Calculated properties

- calcium metagermanate wollastonite in P-1, triclinic: r2SCAN modulus of rigidity 41 GPa, tensile modulus 107 GPa [experiment: CaGeO3 (perovskite, Pnma): shear modulus 109 GPa (isotropic aggregate value)]
- Sc2Ir3Ga9 in Cmcm: r2SCAN modulus of rigidity 72 GPa, tensile modulus 186 GPa
- melilite-type Y2Be2GeO7: r2SCAN modulus of rigidity 88 GPa, tensile modulus 225 GPa
- ZrNi2Be3 in P6/mmm, hexagonal: r2SCAN+rVV10 modulus of rigidity 89 GPa, tensile modulus 226 GPa